DFT results

r2SCAN predicts that neutral Pt on the Rh site in RhPtGe in F-43m, no. 216 (supercell size: 24 atoms) has a density of states within about 0.4 eV of the Fermi level of 0.304 states/eV per atom. r2SCAN predicts that the (110) surface of Nb4RhPt3 in P4/mmm (7.9 Å film) has a density of states within about 0.2 eV of the Fermi level of 1.051 states/eV per atom. r2SCAN gives Sn substituting for Al in Ta2AlC MAX phase in P63/mmc (1 in 8) a lattice constant a of 3.089 Å, a lattice constant c of 13.97 Å, a mean distance from the doped site to its 12 nearest neighbours of 2.993 Å and a change in volume per atom of 1.039 %. r2SCAN gives a film, in (100) orientation, of Sc2PdSi2 (film thickness ~13 Å, plane indexed on the ordered lattice, Zr replacing the outermost Sc atoms) a density of states within about 0.2 eV of the Fermi level of 0.481 states/eV per atom. r2SCAN gives MnFePtNi3 in P4mm, no. 99 a computed band gap of 0.00 eV. PET-OMat-S (machine-learned potential) predicts that AgCu2Al in Pmmn, no. 59 has an energy of formation of -0.10 eV/atom. HISS predicts that Ba2Au3Si in Pmm2, no. 25 has a density of states within about 0.4 eV of the Fermi level of 0.431 states/eV per atom. SOGGA11 gives VW4CrN6 in P3m1, no. 156 a density of states within about 0.4 eV of the Fermi level of 0.564 states/eV per atom.